Relaxed structures from a DFT study of the reaction Si-H* + WCl5 → Si-WCl4* + HCl (ligand exchange on a hydrogen-ended surface) on Si(100)-(2×1), with one H on each dimer atom

They can include metastable forms, forms that only their symmetry keeps from distorting, and reference structures, such as a clean host or a free molecule. Many lattices were held, and may come from another functional. Learned potentials proposed many of the starting structures, and made any amorphous part.

A slab (5 Cl, 24 H, 56 Si and 1 W atoms, net moment 1 μB), relaxed in r2SCAN+rVV10 with the first 32 atoms held:
86
Lattice="10.8715 0 0 0 10.8715 0 0 0 27.5" pbc="T T F"
H 0.806 0.806 6.006
H 6.239 0.804 6
H 1.912 1.912 6.006
H 7.35 1.914 6
H 3.524 3.524 6.006
H 8.957 3.522 6
H 4.63 4.63 6.006
H 10.068 4.632 6
H 0.804 6.239 6
H 6.242 6.242 6.006
H 7.348 7.348 6.006
H 1.914 7.35 6
H 3.522 8.957 6
H 8.959 8.959 6.006
H 4.632 10.068 6
H 10.066 10.066 6.006
Si 0 0 6.928
Si 5.436 0 6.928
Si 2.718 2.718 6.928
Si 8.154 2.718 6.928
Si 0 5.436 6.928
Si 5.436 5.436 6.928
Si 2.718 8.154 6.928
Si 8.154 8.154 6.928
Si 4.077 1.359 8.287
Si 9.513 1.359 8.287
Si 1.359 4.077 8.287
Si 6.795 4.077 8.287
Si 4.077 6.795 8.287
Si 9.513 6.795 8.287
Si 1.359 9.513 8.287
Si 6.795 9.513 8.287
Si 8.129 0.023 9.644
Si 5.459 2.693 9.642
Si 10.847 2.742 9.64
Si 8.176 5.418 9.642
Si 2.696 5.457 9.643
Si 0.022 8.129 9.643
Si 5.414 8.18 9.641
Si 2.745 10.849 9.639
Si 1.366 1.365 10.906
Si 4.078 4.073 10.916
Si 6.792 6.798 10.917
Si 9.51 9.511 10.917
Si 6.794 1.357 11.085
Si 9.507 4.076 11.076
Si 1.36 6.794 11.08
Si 4.084 9.519 11.079
Si 2.721 2.713 12.232
Si 5.441 5.429 12.227
Si 8.151 8.154 12.241
Si 0.015 10.869 12.215
Si 5.43 0.011 12.497
Si 8.142 2.727 12.481
Si 10.869 5.426 12.472
Si 2.73 8.156 12.467
Si 9.612 1.311 13.694
Si 3.994 1.441 13.745
Si 1.429 3.996 13.712
Si 6.708 4.15 13.738
Si 4.155 6.717 13.702
Si 9.432 6.847 13.717
Si 6.836 9.421 13.744
Si 1.306 9.592 13.706
Si 8.732 10.313 14.787
Si 3.204 4.948 14.922
Si 10.412 8.617 14.91
Si 2.208 0.502 14.956
Si 0.516 2.209 14.95
Si 4.899 3.249 14.952
Si 7.645 5.934 14.954
Si 5.929 7.62 14.958
H 0.13 2.591 16.337
H 2.824 5.336 16.312
H 8.03 5.562 16.347
H 5.508 7.971 16.341
H 10.74 8.309 16.33
H 8.598 10.725 16.261
H 2.557 0.116 16.351
H 5.221 2.925 16.366
Cl 5.597 0.065 16.913
Cl 7.95 2.309 16.931
W 7.702 0.261 17.906
Cl 7.836 8.864 17.991
Cl 9.863 0.406 18.728
Cl 6.8 0.826 19.889

A slab (5 Cl, 24 H, 56 Si and 1 W atoms, net moment 1 μB), relaxed in r2SCAN+rVV10 with the first 32 atoms held:
86
Lattice="10.8715 0 0 0 10.8715 0 0 0 27.5" pbc="T T F"
H 0.806 0.806 6.006
H 6.239 0.804 6
H 1.912 1.912 6.006
H 7.35 1.914 6
H 3.524 3.524 6.006
H 8.957 3.522 6
H 4.63 4.63 6.006
H 10.068 4.632 6
H 0.804 6.239 6
H 6.242 6.242 6.006
H 7.348 7.348 6.006
H 1.914 7.35 6
H 3.522 8.957 6
H 8.959 8.959 6.006
H 4.632 10.068 6
H 10.066 10.066 6.006
Si 0 0 6.928
Si 5.436 0 6.928
Si 2.718 2.718 6.928
Si 8.154 2.718 6.928
Si 0 5.436 6.928
Si 5.436 5.436 6.928
Si 2.718 8.154 6.928
Si 8.154 8.154 6.928
Si 4.077 1.359 8.287
Si 9.513 1.359 8.287
Si 1.359 4.077 8.287
Si 6.795 4.077 8.287
Si 4.077 6.795 8.287
Si 9.513 6.795 8.287
Si 1.359 9.513 8.287
Si 6.795 9.513 8.287
Si 8.129 0.023 9.644
Si 5.463 2.688 9.64
Si 10.846 2.743 9.641
Si 8.176 5.417 9.645
Si 2.695 5.458 9.64
Si 0.018 8.133 9.64
Si 5.415 8.18 9.643
Si 2.745 10.849 9.642
Si 1.36 1.362 10.907
Si 4.082 4.072 10.902
Si 6.794 6.802 10.922
Si 9.51 9.514 10.918
Si 6.798 1.357 11.089
Si 9.503 4.071 11.082
Si 1.354 6.797 11.073
Si 4.088 9.519 11.084
Si 10.87 0.007 12.221
Si 2.725 2.716 12.216
Si 5.441 5.423 12.217
Si 8.16 8.16 12.251
Si 5.445 0.005 12.506
Si 8.149 2.713 12.495
Si 10.866 5.432 12.469
Si 2.72 8.156 12.46
Si 9.59 1.277 13.725
Si 3.998 1.444 13.728
Si 1.432 4 13.69
Si 6.706 4.145 13.729
Si 4.146 6.712 13.68
Si 9.423 6.842 13.728
Si 1.292 9.594 13.695
Si 6.868 9.43 13.768
Si 2.2 0.515 14.925
Si 0.512 2.224 14.923
Si 4.895 3.252 14.942
Si 3.201 4.948 14.909
Si 5.915 7.614 14.933
Si 10.375 8.647 14.889
Si 7.628 5.927 14.954
Si 8.7 10.376 14.995
H 2.553 0.127 16.323
H 0.175 2.64 16.311
H 2.819 5.336 16.299
H 8.004 5.55 16.346
H 5.453 7.945 16.308
H 10.803 8.282 16.289
H 5.216 2.919 16.357
Cl 8.023 2.179 16.605
Cl 5.413 10.809 17.01
W 7.609 0.007 17.294
H 10.764 9.729 17.281
Cl 7.962 8.642 17.655
Cl 10.5 10.869 17.851
Cl 7.837 0.721 19.459

A slab (5 Cl, 24 H, 56 Si and 1 W atoms, net moment 1 μB), relaxed in r2SCAN+rVV10 with the first 32 atoms held:
86
Lattice="10.8715 0 0 0 10.8715 0 0 0 27.5" pbc="T T F"
H 0.806 0.806 6.005
H 6.239 0.804 6
H 1.912 1.912 6.005
H 7.35 1.914 6
H 3.524 3.524 6.005
H 8.957 3.522 6
H 4.63 4.63 6.005
H 10.068 4.632 6
H 0.804 6.239 6
H 6.242 6.242 6.005
H 7.348 7.348 6.005
H 1.914 7.35 6
H 3.522 8.957 6
H 8.959 8.959 6.005
H 4.632 10.068 6
H 10.066 10.066 6.005
Si 0 0 6.928
Si 5.436 0 6.928
Si 2.718 2.718 6.928
Si 8.154 2.718 6.928
Si 0 5.436 6.928
Si 5.436 5.436 6.928
Si 2.718 8.154 6.928
Si 8.154 8.154 6.928
Si 4.077 1.359 8.287
Si 9.513 1.359 8.287
Si 1.359 4.077 8.287
Si 6.795 4.077 8.287
Si 4.077 6.795 8.287
Si 9.513 6.795 8.287
Si 1.359 9.513 8.287
Si 6.795 9.513 8.287
Si 8.13 0.024 9.644
Si 5.461 2.694 9.642
Si 10.847 2.74 9.641
Si 8.178 5.409 9.638
Si 2.697 5.458 9.643
Si 0.024 8.132 9.643
Si 5.412 8.179 9.639
Si 2.738 10.85 9.64
Si 1.358 1.361 10.915
Si 4.081 4.076 10.916
Si 6.79 6.787 10.905
Si 9.514 9.515 10.918
Si 6.798 1.361 11.086
Si 9.506 4.071 11.079
Si 1.361 6.795 11.08
Si 4.077 9.519 11.074
Si 0 0.005 12.24
Si 2.724 2.713 12.227
Si 5.442 5.432 12.232
Si 8.155 8.14 12.215
Si 5.426 0.012 12.48
Si 8.144 2.725 12.496
Si 10.87 5.426 12.468
Si 2.728 8.158 12.473
Si 9.605 1.319 13.743
Si 4.002 1.445 13.737
Si 1.436 4 13.702
Si 6.714 4.159 13.745
Si 4.16 6.725 13.712
Si 9.432 6.849 13.706
Si 6.84 9.413 13.693
Si 1.304 9.594 13.717
Si 8.709 10.295 14.783
Si 3.208 4.949 14.922
Si 10.406 8.614 14.911
Si 2.217 0.509 14.955
Si 0.531 2.227 14.962
Si 4.907 3.252 14.952
Si 7.653 5.945 14.957
Si 5.945 7.637 14.953
H 8.286 10.46 16.247
H 2.591 0.123 16.347
H 0.176 2.648 16.343
H 2.82 5.329 16.311
H 5.561 8.023 16.339
H 10.713 8.287 16.332
H 5.236 2.923 16.364
H 8.043 5.593 16.35
Cl 5.848 0.191 16.986
Cl 8.074 2.555 17.01
W 7.911 0.417 17.935
Cl 10.182 0.29 17.971
Cl 7.786 9.101 18.693
Cl 7.389 1.246 19.961

A slab (5 Cl, 24 H, 56 Si and 1 W atoms, net moment 1 μB), relaxed in r2SCAN+rVV10 with the first 32 atoms held:
86
Lattice="10.8715 0 0 0 10.8715 0 0 0 27.5" pbc="T T F"
H 0.806 0.806 6.005
H 6.239 0.804 6
H 1.912 1.912 6.005
H 7.35 1.914 6
H 3.524 3.524 6.005
H 8.957 3.522 6
H 4.63 4.63 6.005
H 10.068 4.632 6
H 0.804 6.239 6
H 6.242 6.242 6.005
H 7.348 7.348 6.005
H 1.914 7.35 6
H 3.522 8.957 6
H 8.959 8.959 6.005
H 4.632 10.068 6
H 10.066 10.066 6.005
Si 0 0 6.928
Si 5.436 0 6.928
Si 2.718 2.718 6.928
Si 8.154 2.718 6.928
Si 0 5.436 6.928
Si 5.436 5.436 6.928
Si 2.718 8.154 6.928
Si 8.154 8.154 6.928
Si 4.077 1.359 8.287
Si 9.513 1.359 8.287
Si 1.359 4.077 8.287
Si 6.795 4.077 8.287
Si 4.077 6.795 8.287
Si 9.513 6.795 8.287
Si 1.359 9.513 8.287
Si 6.795 9.513 8.287
Si 8.13 0.024 9.643
Si 5.46 2.695 9.642
Si 10.847 2.741 9.642
Si 8.178 5.411 9.637
Si 2.695 5.458 9.644
Si 0.024 8.131 9.643
Si 5.412 8.178 9.642
Si 2.739 10.849 9.639
Si 1.362 1.361 10.913
Si 4.078 4.074 10.916
Si 6.791 6.786 10.907
Si 9.513 9.513 10.916
Si 6.795 1.361 11.082
Si 9.51 4.079 11.079
Si 1.358 6.795 11.083
Si 4.073 9.515 11.078
Si 0.006 0 12.231
Si 2.724 2.712 12.231
Si 5.438 5.431 12.23
Si 8.157 8.137 12.218
Si 5.423 0.01 12.476
Si 8.145 2.731 12.483
Si -0.001 5.431 12.48
Si 2.72 8.156 12.481
Si 9.609 1.323 13.714
Si 3.998 1.437 13.738
Si 1.438 3.997 13.713
Si 6.711 4.156 13.738
Si 4.156 6.719 13.714
Si 9.432 6.86 13.723
Si 6.838 9.413 13.687
Si 1.293 9.595 13.726
Si 8.696 10.324 14.776
Si 3.219 4.937 14.932
Si 10.389 8.635 14.938
Si 2.216 0.505 14.963
Si 0.527 2.219 14.961
Si 4.917 3.233 14.954
Si 7.643 5.945 14.955
Si 5.935 7.643 14.951
H 8.131 10.724 16.141
H 0.154 2.63 16.342
H 2.834 5.321 16.321
H 8.026 5.574 16.348
H 5.534 8.037 16.329
H 2.592 0.121 16.352
H 5.266 2.877 16.357
H 10.72 8.307 16.351
Cl 8.098 2.309 17.083
Cl 5.723 0.174 17.631
W 8.019 0.228 18.016
Cl 8.042 8.822 18.015
Cl 10.34 0.226 18.161
Cl 7.749 0.715 20.195

A slab (5 Cl, 24 H, 56 Si and 1 W atoms, net moment 1 μB), relaxed in r2SCAN+rVV10 with the first 32 atoms held:
86
Lattice="10.8715 0 0 0 10.8715 0 0 0 27.5" pbc="T T F"
H 0.806 0.806 6.005
H 6.239 0.804 6
H 1.912 1.912 6.005
H 7.35 1.914 6
H 3.524 3.524 6.005
H 8.957 3.522 6
H 4.63 4.63 6.005
H 10.068 4.632 6
H 0.804 6.239 6
H 6.242 6.242 6.005
H 7.348 7.348 6.005
H 1.914 7.35 6
H 3.522 8.957 6
H 8.959 8.959 6.005
H 4.632 10.068 6
H 10.066 10.066 6.005
Si 0 0 6.928
Si 5.436 0 6.928
Si 2.718 2.718 6.928
Si 8.154 2.718 6.928
Si 0 5.436 6.928
Si 5.436 5.436 6.928
Si 2.718 8.154 6.928
Si 8.154 8.154 6.928
Si 4.077 1.359 8.287
Si 9.513 1.359 8.287
Si 1.359 4.077 8.287
Si 6.795 4.077 8.287
Si 4.077 6.795 8.287
Si 9.513 6.795 8.287
Si 1.359 9.513 8.287
Si 6.795 9.513 8.287
Si 8.13 0.023 9.643
Si 5.458 2.694 9.641
Si 10.847 2.742 9.642
Si 8.176 5.415 9.639
Si 2.695 5.458 9.644
Si 0.023 8.129 9.643
Si 5.412 8.178 9.643
Si 2.743 10.848 9.637
Si 1.368 1.363 10.907
Si 4.078 4.075 10.916
Si 6.792 6.792 10.913
Si 9.511 9.511 10.916
Si 6.792 1.359 11.082
Si 9.51 4.082 11.077
Si 1.358 6.796 11.084
Si 4.074 9.515 11.08
Si 2.72 2.717 12.232
Si 5.441 5.43 12.23
Si 8.152 8.148 12.232
Si 0.016 10.868 12.216
Si 5.422 0.009 12.483
Si 8.143 2.732 12.475
Si 10.869 5.435 12.482
Si 2.721 8.154 12.482
Si 9.612 1.316 13.683
Si 3.996 1.443 13.738
Si 1.434 4 13.717
Si 6.716 4.156 13.736
Si 4.157 6.715 13.712
Si 9.429 6.862 13.728
Si 6.83 9.417 13.715
Si 1.291 9.594 13.724
Si 8.698 10.335 14.779
Si 3.219 4.936 14.933
Si 10.386 8.64 14.942
Si 2.206 0.511 14.956
Si 0.508 2.219 14.952
Si 4.922 3.237 14.954
Si 7.648 5.937 14.964
Si 5.935 7.625 14.96
H 8.288 0.066 16.128
H 2.578 0.127 16.348
H 0.108 2.617 16.33
H 2.836 5.323 16.323
H 5.519 7.995 16.34
H 5.281 2.888 16.356
H 8.031 5.557 16.353
H 10.719 8.306 16.353
Cl 5.83 0.032 17.063
Cl 7.946 2.409 17.678
W 7.906 0.101 18.005
Cl 10.182 0.085 18.01
Cl 7.912 8.647 18.113
Cl 7.414 0.332 20.189

A slab (5 Cl, 24 H, 56 Si and 1 W atoms, net moment 1 μB), relaxed in r2SCAN+rVV10 with the first 32 atoms held:
86
Lattice="10.8715 0 0 0 10.8715 0 0 0 27.5" pbc="T T F"
H 0.806 0.806 6.006
H 6.239 0.804 6
H 1.912 1.912 6.006
H 7.35 1.914 6
H 3.524 3.524 6.006
H 8.957 3.522 6
H 4.63 4.63 6.006
H 10.068 4.632 6
H 0.804 6.239 6
H 6.242 6.242 6.006
H 7.348 7.348 6.006
H 1.914 7.35 6
H 3.522 8.957 6
H 8.959 8.959 6.006
H 4.632 10.068 6
H 10.066 10.066 6.006
Si 0 0 6.928
Si 5.436 0 6.928
Si 2.718 2.718 6.928
Si 8.154 2.718 6.928
Si 0 5.436 6.928
Si 5.436 5.436 6.928
Si 2.718 8.154 6.928
Si 8.154 8.154 6.928
Si 4.077 1.359 8.287
Si 9.513 1.359 8.287
Si 1.359 4.077 8.287
Si 6.795 4.077 8.287
Si 4.077 6.795 8.287
Si 9.513 6.795 8.287
Si 1.359 9.513 8.287
Si 6.795 9.513 8.287
Si 8.131 0.025 9.645
Si 5.461 2.695 9.643
Si 10.847 2.74 9.642
Si 8.178 5.41 9.638
Si 2.697 5.458 9.643
Si 0.024 8.132 9.643
Si 5.413 8.179 9.64
Si 2.738 10.85 9.64
Si 1.358 1.361 10.916
Si 4.081 4.076 10.916
Si 6.79 6.788 10.905
Si 9.514 9.516 10.918
Si 6.798 1.362 11.087
Si 9.506 4.071 11.079
Si 1.361 6.796 11.08
Si 4.078 9.519 11.075
Si 0 0.005 12.24
Si 2.725 2.713 12.227
Si 5.442 5.432 12.232
Si 8.155 8.14 12.215
Si 5.426 0.013 12.48
Si 8.144 2.726 12.498
Si 10.87 5.426 12.468
Si 2.729 8.158 12.473
Si 9.605 1.32 13.744
Si 4.002 1.446 13.738
Si 1.436 4 13.702
Si 6.713 4.16 13.745
Si 4.16 6.726 13.712
Si 9.432 6.85 13.705
Si 6.84 9.413 13.693
Si 1.304 9.595 13.716
Si 8.71 10.295 14.784
Si 3.207 4.95 14.922
Si 10.406 8.615 14.91
Si 2.218 0.509 14.955
Si 0.533 2.227 14.962
Si 4.907 3.254 14.952
Si 7.653 5.946 14.957
Si 5.945 7.638 14.952
H 2.59 0.123 16.346
H 0.179 2.649 16.344
H 2.819 5.331 16.311
H 5.561 8.025 16.338
H 10.713 8.288 16.331
H 8.292 10.449 16.251
H 5.233 2.929 16.365
H 8.042 5.595 16.35
Cl 5.849 0.201 16.965
Cl 8.083 2.56 16.972
W 7.907 0.434 17.923
Cl 10.177 0.3 17.971
Cl 7.773 9.126 18.703
Cl 7.374 1.29 19.935

A slab (4 Cl, 23 H, 56 Si and 1 W atoms, net moment 1 μB), relaxed in r2SCAN+rVV10 with the first 32 atoms held:
84
Lattice="10.8715 0 0 0 10.8715 0 0 0 27.5" pbc="T T F"
H 0.806 0.806 6.005
H 6.239 0.804 6
H 1.912 1.912 6.005
H 7.35 1.914 6
H 3.524 3.524 6.005
H 8.957 3.522 6
H 4.63 4.63 6.005
H 10.068 4.632 6
H 0.804 6.239 6
H 6.242 6.242 6.005
H 7.348 7.348 6.005
H 1.914 7.35 6
H 3.522 8.957 6
H 8.959 8.959 6.005
H 4.632 10.068 6
H 10.066 10.066 6.005
Si 0 0 6.928
Si 5.436 0 6.928
Si 2.718 2.718 6.928
Si 8.154 2.718 6.928
Si 0 5.436 6.928
Si 5.436 5.436 6.928
Si 2.718 8.154 6.928
Si 8.154 8.154 6.928
Si 4.077 1.359 8.287
Si 9.513 1.359 8.287
Si 1.359 4.077 8.287
Si 6.795 4.077 8.287
Si 4.077 6.795 8.287
Si 9.513 6.795 8.287
Si 1.359 9.513 8.287
Si 6.795 9.513 8.287
Si 8.131 0.025 9.644
Si 5.462 2.694 9.641
Si 10.847 2.739 9.643
Si 8.176 5.408 9.64
Si 2.696 5.459 9.642
Si 0.024 8.133 9.64
Si 5.411 8.179 9.641
Si 2.739 10.849 9.641
Si 1.359 1.361 10.918
Si 4.081 4.075 10.91
Si 6.792 6.79 10.905
Si 9.513 9.513 10.915
Si 6.794 1.358 11.085
Si 9.509 4.069 11.084
Si 1.36 6.801 11.079
Si 4.079 9.521 11.079
Si 2.728 2.714 12.224
Si 5.439 5.434 12.225
Si 8.15 8.149 12.215
Si 0.004 10.864 12.238
Si 5.43 0.011 12.488
Si 8.143 2.715 12.5
Si 10.869 5.436 12.466
Si 2.723 8.163 12.477
Si 9.609 1.297 13.736
Si 4.003 1.448 13.741
Si 1.436 4.005 13.69
Si 6.712 4.16 13.733
Si 4.157 6.726 13.706
Si 9.432 6.865 13.704
Si 6.858 9.423 13.699
Si 1.301 9.602 13.732
Si 0.526 2.236 14.948
Si 4.907 3.261 14.948
Si 3.204 4.952 14.917
Si 7.65 5.948 14.94
Si 5.943 7.641 14.937
Si 10.397 8.628 14.926
Si 8.666 10.312 14.918
Si 2.217 0.523 14.963
H 0.152 2.694 16.314
H 2.814 5.334 16.306
H 8.036 5.582 16.335
H 5.563 8.008 16.33
H 10.741 8.232 16.319
H 2.595 0.143 16.352
H 5.256 2.952 16.361
Cl 5.885 0.196 16.65
W 8.138 0.205 17.213
Cl 8.114 2.452 17.346
Cl 10.402 0.17 17.692
Cl 7.806 9.277 18.509

A slab (4 Cl, 23 H, 56 Si and 1 W atoms, net moment 1 μB), relaxed in r2SCAN+rVV10 with the first 32 atoms held:
84
Lattice="10.8715 0 0 0 10.8715 0 0 0 27.5" pbc="T T F"
H 0.806 0.806 6.005
H 6.239 0.804 6
H 1.912 1.912 6.005
H 7.35 1.914 6
H 3.524 3.524 6.005
H 8.957 3.522 6
H 4.63 4.63 6.005
H 10.068 4.632 6
H 0.804 6.239 6
H 6.242 6.242 6.005
H 7.348 7.348 6.005
H 1.914 7.35 6
H 3.522 8.957 6
H 8.959 8.959 6.005
H 4.632 10.068 6
H 10.066 10.066 6.005
Si 0 0 6.928
Si 5.436 0 6.928
Si 2.718 2.718 6.928
Si 8.154 2.718 6.928
Si 0 5.436 6.928
Si 5.436 5.436 6.928
Si 2.718 8.154 6.928
Si 8.154 8.154 6.928
Si 4.077 1.359 8.287
Si 9.513 1.359 8.287
Si 1.359 4.077 8.287
Si 6.795 4.077 8.287
Si 4.077 6.795 8.287
Si 9.513 6.795 8.287
Si 1.359 9.513 8.287
Si 6.795 9.513 8.287
Si 8.129 0.023 9.644
Si 5.46 2.691 9.64
Si 10.846 2.742 9.641
Si 8.177 5.415 9.642
Si 2.695 5.457 9.642
Si 0.021 8.13 9.64
Si 5.415 8.178 9.643
Si 2.746 10.849 9.64
Si 1.363 1.361 10.905
Si 4.078 4.072 10.91
Si 6.793 6.795 10.918
Si 9.511 9.511 10.915
Si 6.796 1.36 11.085
Si 9.504 4.074 11.08
Si 1.353 6.793 11.078
Si 4.085 9.516 11.082
Si 0.005 0.002 12.215
Si 2.719 2.715 12.224
Si 5.44 5.425 12.224
Si 8.161 8.15 12.239
Si 5.439 0.011 12.498
Si 8.142 2.724 12.49
Si 10.862 5.43 12.477
Si 2.718 8.156 12.464
Si 9.603 1.295 13.698
Si 3.994 1.442 13.733
Si 1.428 3.998 13.706
Si 6.705 4.151 13.742
Si 4.149 6.718 13.688
Si 9.425 6.853 13.732
Si 6.858 9.419 13.737
Si 1.289 9.591 13.703
Si 2.206 0.503 14.938
Si 0.513 2.21 14.936
Si 4.892 3.248 14.948
Si 3.202 4.951 14.916
Si 5.917 7.629 14.946
Si 10.399 8.628 14.928
Si 8.716 10.361 14.921
Si 7.63 5.938 14.963
H 2.569 0.116 16.333
H 0.146 2.589 16.329
H 2.821 5.342 16.305
H 5.457 8 16.312
H 10.795 8.284 16.322
H 5.201 2.899 16.361
H 8.008 5.562 16.353
Cl 7.961 2.28 16.651
W 7.94 0.026 17.208
Cl 5.692 0.045 17.307
Cl 7.975 8.634 17.69
Cl 9.725 0.357 18.528

A slab (4 Cl, 23 H, 56 Si and 1 W atoms, net moment 1 μB), relaxed in r2SCAN+rVV10 with the first 32 atoms held:
84
Lattice="10.8715 0 0 0 10.8715 0 0 0 27.5" pbc="T T F"
H 0.806 0.806 6.006
H 6.239 0.804 6
H 1.912 1.912 6.006
H 7.35 1.914 6
H 3.524 3.524 6.006
H 8.957 3.522 6
H 4.63 4.63 6.006
H 10.068 4.632 6
H 0.804 6.239 6
H 6.242 6.242 6.006
H 7.348 7.348 6.006
H 1.914 7.35 6
H 3.522 8.957 6
H 8.959 8.959 6.006
H 4.632 10.068 6
H 10.066 10.066 6.006
Si 0 0 6.928
Si 5.436 0 6.928
Si 2.718 2.718 6.928
Si 8.154 2.718 6.928
Si 0 5.436 6.928
Si 5.436 5.436 6.928
Si 2.718 8.154 6.928
Si 8.154 8.154 6.928
Si 4.077 1.359 8.287
Si 9.513 1.359 8.287
Si 1.359 4.077 8.287
Si 6.795 4.077 8.287
Si 4.077 6.795 8.287
Si 9.513 6.795 8.287
Si 1.359 9.513 8.287
Si 6.795 9.513 8.287
Si 8.131 0.025 9.644
Si 5.462 2.694 9.641
Si 10.848 2.739 9.643
Si 8.177 5.408 9.641
Si 2.696 5.459 9.643
Si 0.024 8.133 9.641
Si 5.412 8.18 9.641
Si 2.739 10.849 9.642
Si 1.359 1.361 10.918
Si 4.08 4.075 10.911
Si 6.792 6.79 10.906
Si 9.513 9.513 10.916
Si 6.794 1.358 11.086
Si 9.508 4.068 11.084
Si 1.36 6.8 11.079
Si 4.078 9.52 11.081
Si 2.728 2.713 12.226
Si 5.438 5.434 12.225
Si 8.151 8.148 12.218
Si 0.003 10.864 12.24
Si 5.43 0.01 12.489
Si 8.143 2.714 12.501
Si 10.869 5.434 12.467
Si 2.723 8.162 12.478
Si 9.607 1.295 13.738
Si 4.002 1.447 13.742
Si 1.435 4.003 13.692
Si 6.711 4.159 13.732
Si 4.156 6.724 13.707
Si 9.433 6.864 13.706
Si 6.857 9.422 13.702
Si 1.299 9.601 13.733
Si 0.524 2.234 14.95
Si 4.907 3.259 14.947
Si 3.204 4.95 14.918
Si 7.649 5.946 14.941
Si 5.942 7.639 14.939
Si 10.396 8.627 14.929
Si 8.664 10.312 14.924
Si 2.216 0.522 14.964
H 0.151 2.689 16.317
H 2.815 5.332 16.307
H 8.034 5.579 16.336
H 5.559 8.004 16.332
H 10.742 8.231 16.322
H 2.594 0.142 16.354
H 5.256 2.95 16.36
Cl 5.876 0.182 16.674
W 8.132 0.188 17.221
Cl 8.107 2.437 17.351
Cl 10.396 0.162 17.708
Cl 7.815 9.227 18.478

A slab (4 Cl, 23 H, 56 Si and 1 W atoms, net moment 1 μB), relaxed in r2SCAN+rVV10 with the first 32 atoms held:
84
Lattice="10.8715 0 0 0 10.8715 0 0 0 27.5" pbc="T T F"
H 0.806 0.806 6.006
H 6.239 0.804 6
H 1.912 1.912 6.006
H 7.35 1.914 6
H 3.524 3.524 6.006
H 8.957 3.522 6
H 4.63 4.63 6.006
H 10.068 4.632 6
H 0.804 6.239 6
H 6.242 6.242 6.006
H 7.348 7.348 6.006
H 1.914 7.35 6
H 3.522 8.957 6
H 8.959 8.959 6.006
H 4.632 10.068 6
H 10.066 10.066 6.006
Si 0 0 6.928
Si 5.436 0 6.928
Si 2.718 2.718 6.928
Si 8.154 2.718 6.928
Si 0 5.436 6.928
Si 5.436 5.436 6.928
Si 2.718 8.154 6.928
Si 8.154 8.154 6.928
Si 4.077 1.359 8.287
Si 9.513 1.359 8.287
Si 1.359 4.077 8.287
Si 6.795 4.077 8.287
Si 4.077 6.795 8.287
Si 9.513 6.795 8.287
Si 1.359 9.513 8.287
Si 6.795 9.513 8.287
Si 8.129 0.023 9.644
Si 5.46 2.691 9.641
Si 10.846 2.742 9.641
Si 8.177 5.415 9.642
Si 2.695 5.458 9.642
Si 0.021 8.13 9.641
Si 5.416 8.178 9.643
Si 2.746 10.849 9.64
Si 1.364 1.361 10.906
Si 4.079 4.073 10.911
Si 6.794 6.795 10.919
Si 9.512 9.512 10.915
Si 6.797 1.36 11.086
Si 9.505 4.075 11.081
Si 1.354 6.794 11.079
Si 4.085 9.517 11.082
Si 0.006 0.002 12.216
Si 2.719 2.715 12.224
Si 5.441 5.425 12.225
Si 8.161 8.15 12.24
Si 5.439 0.01 12.498
Si 8.144 2.723 12.49
Si 10.863 5.431 12.478
Si 2.72 8.156 12.465
Si 9.603 1.294 13.7
Si 3.994 1.442 13.732
Si 1.428 3.998 13.706
Si 6.707 4.151 13.741
Si 4.15 6.717 13.691
Si 9.426 6.855 13.733
Si 6.856 9.417 13.737
Si 1.29 9.592 13.704
Si 2.205 0.504 14.939
Si 0.513 2.211 14.937
Si 4.895 3.246 14.948
Si 3.203 4.948 14.917
Si 5.918 7.627 14.948
Si 10.399 8.631 14.928
Si 8.712 10.36 14.919
Si 7.632 5.937 14.962
H 2.567 0.118 16.334
H 0.151 2.591 16.331
H 2.823 5.339 16.306
H 5.464 7.995 16.317
H 10.796 8.287 16.321
H 5.203 2.898 16.361
H 8.011 5.559 16.352
Cl 7.976 2.278 16.678
W 7.961 0.018 17.214
Cl 5.714 0.038 17.348
Cl 8.003 8.625 17.697
Cl 9.794 0.332 18.472
